Calculated properties

| compound | symmetry | case | method | shortest W–Te separation, defect charge +3 [angstrom] | shortest W–Cd separation, defect charge +2 [angstrom] | shortest W–Cd separation, defect charge +1 [angstrom] | shortest W–Cd separation, defect charge 0 [angstrom] |
|---|---|---|---|---|---|---|---|
| Mg3CdTe4 | P-43m | interstitial W, an ordered alloy | HSE06 | 2.94 | 2.91 | 2.87 | 2.69 |